First-principles data

Crystal	Symmetry	Method	ΔHf [eV/atom]
Y2CuAgC	P4/mmm	DFT-HSE06	-0.2
Ag4Si	Cmmm	DFT-HSE06	0.2